Calculated properties

formula & method & specific resistance AR [fΩ m²] \\
\hline
a (10-13) grain boundary in Ru with S in hole 1 & LDA (SIESTA, on a learned potential's structure, single-ζ) & 0.5775 \\
a (10-12) grain boundary in Ru & LDA (SIESTA, unrelaxed, minimal basis) & 0.3622 \\
Σ = 27 (115) copper grain boundary & LDA (SIESTA, unrelaxed, minimal basis) & 0.07276 \\
a Σ13(134) grain boundary in Cu with S for its roomy atom & LDA (CP2K, unrelaxed, minimal basis) & 0.5771 \\